Relaxed structures from a DFT study of the reaction O-H* + Al2Cl6 → O-Al2Cl5* + HCl (first ligand exchange) on hydroxylated α-Al2O3(0001), with 15.3 bridging OH per nm²

They can include metastable forms, forms that only their symmetry keeps from distorting, and reference structures, such as a clean host or a free molecule. Many lattices were held, and may come from another functional. Learned potentials proposed many of the starting structures, and made any amorphous part.

A slab (51 Al, 6 Cl, 21 H and 84 O atoms), relaxed in r2SCAN+rVV10 with the first 35 atoms held:
162
Lattice="12.5758 0 0 -6.2879 10.891 0 0 0 25" pbc="T T F"
Al 0.001 0 6
Al 8.085 1.556 6
Al 3.594 3.112 6
Al -0.897 4.668 6
Al 7.187 6.224 6
Al 2.696 7.78 6
Al -1.796 9.335 6
O 11.002 0.59 6.137
O 1.299 1.069 6.137
O 3.871 1.453 6.137
O 6.511 2.146 6.137
O 9.383 2.625 6.137
O -0.621 3.009 6.137
O 2.019 3.702 6.137
O 4.892 4.181 6.137
O 7.464 4.565 6.137
O -2.472 5.258 6.137
O 0.401 5.737 6.137
O 2.972 6.121 6.137
O 5.612 6.814 6.137
O -4.091 7.293 6.137
O -1.519 7.677 6.137
O 1.121 8.369 6.137
O 3.994 8.848 6.137
O 6.565 9.233 6.137
O -3.37 9.925 6.137
O -0.498 10.404 6.137
O 2.074 10.789 6.137
Al 5.391 1.038 7.002
Al 0.899 2.594 7.002
Al 8.984 4.149 7.002
Al 4.492 5.705 7.002
Al 0.001 7.261 7.002
Al -4.491 8.817 7.002
Al 3.594 10.373 7.002
Al 2.695 0.52 7.272
Al 10.778 2.077 7.279
Al 6.292 3.631 7.278
Al 1.796 5.191 7.28
Al -2.695 6.738 7.279
Al 5.388 8.296 7.279
Al 0.903 9.853 7.28
O 4.275 0.065 8.281
O 6.789 0.554 8.279
O 9.603 0.927 8.278
O -0.216 1.626 8.275
O 2.297 2.117 8.276
O 5.109 2.486 8.269
O 7.875 3.173 8.274
O 10.383 3.671 8.273
O 0.613 4.047 8.28
O 3.373 4.738 8.276
O 5.887 5.225 8.27
O 8.699 5.598 8.272
O -1.114 6.297 8.283
O 1.396 6.786 8.28
O 4.207 7.156 8.277
O 6.971 7.845 8.278
O -3.094 8.34 8.276
O -0.281 8.715 8.281
O 2.482 9.401 8.282
O 4.996 9.889 8.279
O -4.775 10.267 8.279
Al 12.567 0.001 9.138
Al 3.598 3.124 9.137
Al -1.789 9.329 9.136
Al 8.097 1.554 9.155
Al -0.906 4.673 9.159
Al 7.186 6.211 9.151
Al 2.697 7.779 9.163
Al 5.415 1.044 9.594
Al 0.88 2.621 9.597
Al 8.984 4.141 9.613
Al 4.49 5.712 9.613
Al 0.001 7.263 9.619
Al -4.503 8.79 9.592
Al 3.592 10.367 9.622
O 1.106 0.965 10.434
O 3.876 1.686 10.428
O 6.708 2.032 10.447
O 4.708 4.068 10.445
O 7.455 4.772 10.448
O 8.297 7.175 10.449
O 8.359 0.118 10.467
O 11.202 0.474 10.462
O 9.211 2.509 10.464
O -0.627 3.236 10.463
O 2.204 3.584 10.472
O -2.284 5.143 10.456
O 0.217 5.631 10.467
O 2.969 6.351 10.461
O 5.799 6.698 10.457
O -1.534 7.912 10.467
O 1.299 8.266 10.476
O 3.815 8.74 10.472
O 6.595 9.451 10.489
O -3.195 9.822 10.456
O -0.707 10.31 10.485
Al 2.696 0.557 11.185
Al 10.792 2.07 11.413
Al 6.296 3.606 11.411
Al 1.804 5.206 11.402
Al -2.708 6.724 11.392
Al 5.396 8.276 11.426
Al 0.903 9.857 11.42
Al 8.073 1.571 11.722
Al 3.606 3.169 11.709
Al -0.906 4.686 11.732
Al 7.155 6.184 11.711
Al 2.683 7.81 11.743
Al -1.811 9.352 11.701
Al 6.276 10.871 11.709
O -0.351 1.529 12.531
O 5.106 2.625 12.51
O 8.71 5.778 12.542
O 4.004 0.053 12.638
O 6.904 0.462 12.578
O 9.606 1.095 12.581
O 2.443 1.99 12.608
H 1.543 2.397 12.618
O 7.668 3.083 12.613
O -2.036 3.554 12.599
O 0.648 4.209 12.572
O 3.168 4.658 12.609
O 6.014 5.074 12.576
O -1.335 6.226 12.603
O 1.537 6.682 12.601
O 4.212 7.33 12.583
O 6.731 7.67 12.631
O -3.032 8.296 12.562
O -0.315 8.915 12.591
O 2.257 9.327 12.63
O 5.201 9.757 12.605
H 4.798 0.638 12.673
H 8.402 3.72 12.659
H 3.922 5.27 12.683
H -0.581 6.837 12.657
H -4.309 9.643 12.654
H 2.994 9.958 12.69
O -4.658 10.559 12.661
H 7.549 8.117 12.86
H 7.136 0.272 13.492
H 9.698 1.33 13.507
H -0.308 1.543 13.502
H 5.201 2.646 13.472
H -1.81 3.413 13.521
H 0.796 4.427 13.495
H 6.275 4.878 13.482
H 8.793 5.943 13.491
H 1.868 6.435 13.47
H 4.425 7.53 13.501
H -2.805 8.088 13.479
H -0.143 9.077 13.52
H 5.431 9.533 13.521
Al 2.667 0.7 13.993
Cl 0.943 1.341 15.218
Cl 4.285 1.514 15.226
Cl -3.446 9.429 15.333
Cl 7.973 6.212 15.598
Cl 5.576 8.8 15.598
Al 7.516 8.198 16.293
Cl -4.844 8.411 18.356

A slab (51 Al, 5 Cl, 20 H and 84 O atoms), relaxed in r2SCAN+rVV10 with the first 35 atoms held:
160
Lattice="12.5758 0 0 -6.2879 10.891 0 0 0 25" pbc="T T F"
Al 0.001 0 6
Al 8.085 1.556 6
Al 3.594 3.112 6
Al -0.897 4.668 6
Al 7.187 6.224 6
Al 2.696 7.78 6
Al -1.796 9.335 6
O 11.002 0.59 6.137
O 1.299 1.069 6.137
O 3.871 1.453 6.137
O 6.511 2.146 6.137
O 9.383 2.625 6.137
O -0.621 3.009 6.137
O 2.019 3.702 6.137
O 4.892 4.181 6.137
O 7.464 4.565 6.137
O -2.472 5.258 6.137
O 0.401 5.737 6.137
O 2.972 6.121 6.137
O 5.612 6.814 6.137
O -4.091 7.293 6.137
O -1.519 7.677 6.137
O 1.121 8.369 6.137
O 3.994 8.848 6.137
O 6.565 9.233 6.137
O -3.37 9.925 6.137
O -0.498 10.404 6.137
O 2.074 10.789 6.137
Al 5.391 1.038 7.002
Al 0.899 2.594 7.002
Al 8.984 4.149 7.002
Al 4.492 5.705 7.002
Al 0.001 7.261 7.002
Al -4.491 8.817 7.002
Al 3.594 10.373 7.002
Al 2.695 0.52 7.279
Al 10.782 2.076 7.278
Al 6.288 3.629 7.277
Al 1.796 5.186 7.283
Al -2.69 6.743 7.277
Al 5.388 8.302 7.276
Al 0.899 9.853 7.278
O 4.278 0.064 8.277
O 6.787 0.556 8.269
O 9.596 0.932 8.271
O -0.212 1.626 8.268
O 2.297 2.118 8.281
O 5.107 2.494 8.281
O 7.865 3.181 8.284
O 10.378 3.672 8.27
O 0.621 4.043 8.276
O 3.38 4.736 8.292
O 5.886 5.229 8.281
O 8.693 5.596 8.277
O -1.112 6.29 8.272
O 1.406 6.778 8.281
O 4.206 7.151 8.294
O 6.965 7.846 8.272
O -3.093 8.337 8.274
O -0.279 8.708 8.275
O 2.482 9.403 8.279
O 4.991 9.892 8.275
O -4.772 10.268 8.269
Al 0.004 0.012 9.143
Al 8.088 1.544 9.146
Al -0.892 4.668 9.147
Al 7.185 6.233 9.124
Al 3.59 3.105 9.162
Al 2.683 7.782 9.162
Al -1.787 9.328 9.156
Al 5.375 1.017 9.599
Al 0.899 2.601 9.621
Al 8.989 4.146 9.601
Al 4.476 5.71 9.611
Al 0.005 7.256 9.618
Al -4.476 8.829 9.595
Al 3.591 10.38 9.606
O 11.19 0.492 10.433
O 6.701 2.004 10.435
O -0.633 3.231 10.444
O -2.292 5.152 10.44
O 8.296 7.186 10.439
O 6.576 9.455 10.429
O 8.366 0.122 10.463
O 1.114 0.959 10.455
O 3.876 1.689 10.456
O 9.187 2.519 10.46
O 2.215 3.609 10.488
O 4.71 4.102 10.492
O 7.424 4.786 10.469
O 0.218 5.626 10.454
O 2.987 6.332 10.53
O 5.801 6.702 10.493
O -1.519 7.902 10.456
O 1.318 8.258 10.46
O 3.8 8.719 10.453
O -3.179 9.817 10.454
O -0.677 10.291 10.46
Al 6.29 3.557 11.281
Al 5.391 8.34 11.296
Al 2.7 0.513 11.398
Al 10.783 2.076 11.391
Al -2.672 6.746 11.401
Al 0.907 9.852 11.394
Al 1.775 5.174 11.462
Al 12.549 0.025 11.715
Al 8.072 1.585 11.727
Al 3.563 3.145 11.749
Al -0.939 4.688 11.702
Al 7.238 6.239 11.668
Al -1.814 9.346 11.729
Al 2.694 7.807 11.754
O 5.156 2.788 12.528
O 8.741 5.767 12.512
H 4.217 6.3 12.505
O 5.086 9.762 12.459
O 6.929 0.469 12.6
O 9.597 1.117 12.57
O -0.441 1.533 12.612
O 2.441 1.971 12.568
O 7.628 3.169 12.565
O 10.498 3.563 12.569
H 8.408 3.757 12.587
O 0.57 4.211 12.56
O -1.313 6.215 12.596
O 1.563 6.686 12.587
H -0.572 6.842 12.623
O 6.783 7.812 12.601
O -2.967 8.228 12.57
O -0.265 8.888 12.562
O 2.289 9.327 12.614
H 3.038 9.95 12.647
O -4.786 10.406 12.56
O -2.219 10.866 12.611
H 4.837 0.565 12.658
H 0.302 2.159 12.674
O 4.323 7.262 12.685
H 7.483 8.501 12.703
O 3.148 4.608 12.76
O 6.126 5.449 12.953
H 5.148 9.608 13.425
H 7.268 0.203 13.461
H 9.805 1.3 13.487
H 2.73 1.745 13.464
H 5.375 2.66 13.453
H -1.775 3.353 13.457
H 0.599 4.482 13.491
H 6.609 4.814 13.503
H 8.78 5.965 13.463
H 1.53 6.579 13.544
H -2.775 7.983 13.48
H -0.117 9.08 13.49
H -4.657 10.628 13.486
Al 5.842 7.052 14.054
Al 3.098 4.467 14.493
Cl 5.347 8.872 15.226
Cl 3.619 2.553 15.334
Cl 7.702 6.573 15.25
Cl 1.241 5.137 15.381
Cl 4.514 5.778 15.527

A slab (51 Al, 5 Cl, 20 H and 84 O atoms), relaxed in r2SCAN+rVV10 with the first 35 atoms held:
160
Lattice="12.5758 0 0 -6.2879 10.891 0 0 0 25" pbc="T T F"
Al 0.001 0 6
Al 8.085 1.556 6
Al 3.594 3.112 6
Al -0.897 4.668 6
Al 7.187 6.224 6
Al 2.696 7.78 6
Al -1.796 9.335 6
O 11.002 0.59 6.137
O 1.299 1.069 6.137
O 3.871 1.453 6.137
O 6.511 2.146 6.137
O 9.383 2.625 6.137
O -0.621 3.009 6.137
O 2.019 3.702 6.137
O 4.892 4.181 6.137
O 7.464 4.565 6.137
O -2.472 5.258 6.137
O 0.401 5.737 6.137
O 2.972 6.121 6.137
O 5.612 6.814 6.137
O -4.091 7.293 6.137
O -1.519 7.677 6.137
O 1.121 8.369 6.137
O 3.994 8.848 6.137
O 6.565 9.233 6.137
O -3.37 9.925 6.137
O -0.498 10.404 6.137
O 2.074 10.788 6.137
Al 5.39 1.038 7.002
Al 0.899 2.594 7.002
Al 8.984 4.149 7.002
Al 4.492 5.705 7.002
Al 0.001 7.261 7.002
Al -4.49 8.817 7.002
Al 3.594 10.373 7.002
Al 2.694 0.517 7.281
Al 10.783 2.074 7.277
Al 6.287 3.632 7.273
Al 1.796 5.188 7.282
Al -2.691 6.743 7.278
Al 5.389 8.301 7.28
Al 0.899 9.85 7.278
O 4.275 0.067 8.284
O 6.784 0.558 8.273
O 9.601 0.933 8.273
O -0.216 1.623 8.277
O 2.297 2.114 8.285
O 5.104 2.494 8.284
O 7.87 3.176 8.274
O 10.383 3.669 8.275
O 0.619 4.039 8.278
O 3.378 4.734 8.282
O 5.886 5.226 8.282
O 8.698 5.599 8.268
O -1.11 6.291 8.272
O 1.402 6.78 8.275
O 4.206 7.154 8.285
O 6.965 7.848 8.277
O -3.094 8.34 8.278
O -0.282 8.711 8.271
O 2.484 9.404 8.276
O 4.992 9.895 8.277
O -4.773 10.266 8.277
Al 8.093 1.547 9.128
Al -0.887 4.672 9.148
Al 7.189 6.233 9.14
Al 0.002 0.002 9.151
Al 3.582 3.111 9.153
Al 2.686 7.782 9.159
Al -1.789 9.325 9.155
Al 5.379 1.016 9.602
Al 0.894 2.597 9.622
Al 9.003 4.152 9.588
Al 4.471 5.728 9.605
Al 0.009 7.255 9.617
Al -4.491 8.825 9.613
Al 3.596 10.363 9.613
O 8.356 0.12 10.448
O 6.695 2.041 10.436
O 7.462 4.787 10.428
O -2.283 5.153 10.433
O 8.299 7.186 10.445
O 1.316 8.266 10.444
O 11.18 0.48 10.464
O 1.109 0.954 10.45
O 3.89 1.688 10.482
O 9.183 2.522 10.467
O -0.629 3.229 10.467
O 2.207 3.607 10.483
O 4.683 4.093 10.48
O 0.216 5.616 10.455
O 2.97 6.326 10.485
O 5.8 6.684 10.483
O -1.516 7.902 10.458
O 3.818 8.73 10.463
O 6.565 9.457 10.464
O -3.183 9.818 10.476
O -0.688 10.288 10.46
Al 6.288 3.64 11.197
Al 2.685 0.508 11.397
Al 10.782 2.074 11.408
Al -2.688 6.747 11.39
Al 5.401 8.301 11.405
Al 0.904 9.843 11.41
Al 1.79 5.174 11.456
Al 12.546 0.023 11.718
Al 8.087 1.54 11.684
Al 3.573 3.13 11.737
Al -0.942 4.69 11.7
Al 7.2 6.256 11.714
Al 2.696 7.781 11.725
Al -1.799 9.345 11.728
O 6.917 0.484 12.525
O 2.451 1.965 12.517
O 8.723 5.773 12.491
O 1.527 6.678 12.532
O 4.116 0.01 12.586
O 9.595 1.119 12.567
O -0.438 1.545 12.617
O 7.669 3.14 12.593
O 10.465 3.577 12.562
H 8.488 3.696 12.6
O 0.553 4.236 12.632
O 6.097 5.034 12.647
O -1.324 6.215 12.599
H -0.571 6.832 12.615
O 4.246 7.295 12.577
O 6.761 7.75 12.617
O -2.944 8.23 12.599
O -0.264 8.885 12.575
O 2.273 9.304 12.611
O 5.131 9.78 12.598
O -4.793 10.451 12.605
H 5.336 1.787 12.707
H 0.28 2.197 12.676
O 5.216 2.764 12.663
H 5.201 5.433 12.717
H 7.522 8.35 12.701
H 3.012 9.931 12.681
O 3.14 4.542 12.772
H -2.642 7.886 13.445
H 6.957 0.438 13.49
H 9.741 1.281 13.5
H 2.443 1.905 13.484
H -1.878 3.399 13.478
H 0.515 4.645 13.507
H 8.821 5.702 13.453
H 1.575 6.6 13.496
H 4.363 7.553 13.494
H -0.054 9.092 13.488
H 5.474 9.531 13.461
H -4.755 10.797 13.501
H -2.406 10.867 13.516
Al 6.489 3.637 13.996
Al 2.971 4.419 14.498
Cl 6.376 1.798 15.224
Cl 8.099 4.634 15.171
Cl 2.432 2.534 15.415
Cl 4.918 4.876 15.365
Cl 1.615 5.824 15.417

A slab (51 Al, 5 Cl, 20 H and 84 O atoms), relaxed in r2SCAN+rVV10 with the first 35 atoms held:
160
Lattice="12.5758 0 0 -6.2879 10.891 0 0 0 25" pbc="T T F"
Al 0.001 0 6
Al 8.085 1.556 6
Al 3.594 3.112 6
Al -0.897 4.668 6
Al 7.187 6.224 6
Al 2.696 7.78 6
Al -1.796 9.335 6
O 11.002 0.59 6.137
O 1.299 1.069 6.137
O 3.871 1.453 6.137
O 6.511 2.146 6.137
O 9.383 2.625 6.137
O -0.621 3.009 6.137
O 2.019 3.702 6.137
O 4.892 4.181 6.137
O 7.464 4.565 6.137
O -2.472 5.258 6.137
O 0.401 5.737 6.137
O 2.972 6.121 6.137
O 5.612 6.814 6.137
O -4.091 7.293 6.137
O -1.519 7.677 6.137
O 1.121 8.369 6.137
O 3.994 8.848 6.137
O 6.565 9.233 6.137
O -3.37 9.925 6.137
O -0.498 10.404 6.137
O 2.074 10.789 6.137
Al 5.391 1.038 7.002
Al 0.899 2.594 7.002
Al 8.984 4.149 7.002
Al 4.492 5.705 7.002
Al 0.001 7.261 7.002
Al -4.491 8.817 7.002
Al 3.594 10.373 7.002
Al 2.696 0.515 7.276
Al 10.778 2.074 7.279
Al 6.293 3.63 7.279
Al 1.795 5.188 7.272
Al -2.695 6.744 7.278
Al 5.392 8.298 7.281
Al 0.899 9.858 7.28
O 4.28 0.071 8.276
O 6.792 0.563 8.279
O 9.601 0.933 8.279
O -0.214 1.616 8.28
O 2.298 2.107 8.266
O 5.114 2.49 8.275
O 7.872 3.179 8.282
O 10.383 3.668 8.275
O 0.615 4.044 8.279
O 3.375 4.733 8.284
O 5.888 5.225 8.279
O 8.702 5.597 8.277
O -1.116 6.294 8.268
O 1.401 6.788 8.277
O 4.203 7.152 8.283
O 6.97 7.843 8.276
O -3.093 8.34 8.271
O -0.282 8.716 8.279
O 2.476 9.406 8.284
O 4.988 9.891 8.278
O -4.776 10.265 8.273
Al 3.604 3.094 9.129
Al -0.914 4.671 9.146
Al 8.092 1.56 9.16
Al 7.193 6.224 9.153
Al 2.693 7.793 9.154
Al -1.804 9.342 9.156
Al 6.29 10.875 9.156
Al 5.404 1.033 9.614
Al 0.883 2.558 9.588
Al 8.985 4.153 9.62
Al 4.502 5.709 9.6
Al -0.017 7.296 9.595
Al -4.487 8.814 9.611
Al 3.595 10.381 9.617
O 2.219 3.551 10.419
O 0.2 5.657 10.419
O -3.177 9.817 10.449
O 8.365 0.134 10.464
O 11.195 0.482 10.468
O 1.123 0.953 10.46
O 3.878 1.676 10.458
O 6.698 2.044 10.471
O 9.21 2.526 10.473
O -0.598 3.239 10.465
O 4.691 4.082 10.476
O 7.459 4.791 10.465
O -2.273 5.141 10.467
O 2.949 6.342 10.468
O 5.793 6.703 10.458
O 8.299 7.178 10.453
O -1.528 7.9 10.452
O 1.307 8.249 10.488
O 3.809 8.733 10.462
O 6.566 9.453 10.458
O -0.675 10.295 10.462
Al 1.762 5.129 11.141
Al 2.709 0.503 11.388
Al 10.798 2.082 11.411
Al 6.296 3.637 11.408
Al -2.693 6.736 11.395
Al 5.4 8.295 11.396
Al 0.907 9.877 11.409
Al 12.564 0.015 11.727
Al 8.077 1.593 11.736
Al 3.584 3.112 11.696
Al -0.849 4.672 11.737
Al 7.168 6.244 11.719
Al 2.689 7.825 11.743
Al -1.797 9.334 11.728
O 6.931 0.47 12.6
O 9.618 1.122 12.574
O -0.401 1.541 12.621
O 2.453 2.027 12.605
O 5.096 2.698 12.583
O 7.659 3.113 12.627
O -1.98 3.565 12.626
O 0.74 4.371 12.56
O 3.136 4.739 12.565
O 6.012 5.132 12.589
H 3.924 5.33 12.607
O 8.696 5.778 12.59
O -1.273 6.23 12.561
O 4.21 7.304 12.56
O 6.764 7.766 12.612
O -2.957 8.227 12.56
H 7.519 8.381 12.635
O -0.242 8.888 12.56
O 2.291 9.355 12.606
O 5.139 9.776 12.593
H 3.041 9.973 12.646
O -4.754 10.444 12.559
O -2.213 10.87 12.611
H 4.842 0.576 12.654
H 0.365 2.139 12.673
H 8.391 3.753 12.681
O 1.56 6.768 12.813
H 0.654 7.158 12.779
H 2.823 1.733 13.444
H 7.231 0.193 13.471
H 9.778 1.342 13.493
H 5.271 2.889 13.505
H -1.633 3.312 13.487
H 6.313 4.909 13.475
H -1.558 6.108 13.473
H 8.777 6.077 13.503
H 4.354 7.466 13.495
H -2.793 8.068 13.498
H -0.133 9.044 13.508
H 5.46 9.511 13.46
H -4.572 10.619 13.483
Al 1.718 5.206 13.752
Cl -0.27 5.067 15.309
Cl 2.973 5.213 15.474
Cl -2.926 7.169 15.574
Cl 0.335 8.5 15.694
Al -0.923 6.915 16.365
Cl -0.916 6.579 18.422
